Computed values

Task: estimate the r2SCAN meta-GGA result for chlorine segregated at the Ir(111)∥TiN(001) coincidence interface (area per solute 1.02 nm², supercell with 16:11 surface cells, rotation angle 4.3°, in-plane strains in TiN of 3.6% and 0.3%) (remark: this method missed its lab check; an idealized interface, with no sites tried inside the TiN).
Answer: change in ideal work of separation per segregant atom, Rice-Wang thermodynamic model, segregant on the TiN fracture surface (negative if embrittling) -4.69 eV and segregation-induced change in W<sub>sep</sub> per unit area (solute staying on the TiN fracture surface) -0.73 J/m^2

Q: What does r2SCAN meta-GGA give for Cl replacing Si at the coincidence heterointerface of CoSi(001) in the B20 structure and the Ti-terminated (111) face of TiN (area per solute 1.15 nm², supercell with 6:15 surface cells, rotation angle 0°, in-plane strains in TiN of 1.5% and -2.4%) (remark: this method missed its lab check; an idealized interface, with no sites tried inside the TiN; may not be fully relaxed; the host has moments that may be an artifact; the interface was relaxed in a higher electronic state; the conductor would break within itself first)?
A: The change in ideal work of separation per segregant atom, Rice-Wang thermodynamic model, segregant on the CoSi fracture surface (negative if embrittling) is -2.58 eV and the segregation-induced change in W<sub>sep</sub> per unit area (solute staying on the CoSi fracture surface) is -0.36 J/m^2.

Q: What does r2SCAN meta-GGA give for Mo_Rh at the Σ5 (310)[001] STGB of CsCl-type RhAl (one impurity atom per 0.84 nm²) (remark: not checked against measurements)?
A: The Rice-Wang change in work of separation per solute atom, solute at its most stable site on either fracture surface (negative if embrittling) is 0.83 eV, the ΔW<sub>sep</sub> (solute at its lowest-energy fracture-surface site) is 0.16 J/m^2 and the E(solute at its most stable site on either fracture surface) − E(solute substituted in bulk RhAl) is 0.27 eV.

Task: estimate the RPBE result for C substituting for Si at the coincidence interface of tetragonal MoSi2(110) with β-Si3N4(0001) (area per solute 0.53 nm², supercell with 3:1 surface cells, rotation angle 29.9°, in-plane strains in Si<sub>3</sub>N<sub>4</sub> of 3.1% and 2.8%) (remark: the same calculation in r2SCAN missed its lab check; an idealized interface, with no sites tried inside the Si3N4; the fracture surfaces are metastable).
Answer: change in ideal work of separation per segregant atom, Rice-Wang thermodynamic model, segregant on the MoSi<sub>2</sub> fracture surface (negative if embrittling) 0.71 eV